DFT results

HISS run on near-interface V_Si at SiO2/relaxed Si0.75Ge0.25(001), 1.2 Å into the Si0.75Ge0.25 from interface 1, at a site bonded to 1 Ge + 1 O + 2 Si (remark: one site in one model; one charge is only metastable; includes a wider rearrangement of the stack; its rebonding leaves an atom further out short of a bond; not converged with the cell's size; the same calculation in HSE06 missed its lab check) finished: transition level above valence band of Si0.75Ge0.25 (-1/-2) = 1.36 eV
DFT-HSE06 run on Co on Si's site near the interface of pseudomorphic Si0.75Ge0.25 on Si(001), 2.1 Å into the Si0.75Ge0.25 from interface 1, at a site bonded to 4 Si (remark: one site in one model; one charge is only metastable; a lower electronic state wasn't relaxed; not converged with the cell's size) finished: transition level above valence band of Si0.75Ge0.25 (+1/0) = -0.24 eV, transition level below conduction band of Si0.75Ge0.25 (+1/0) = 1.15 eV, transition level above valence band of Si (+1/0) = 0.02 eV, transition level below conduction band of Si (+1/0) = 1.11 eV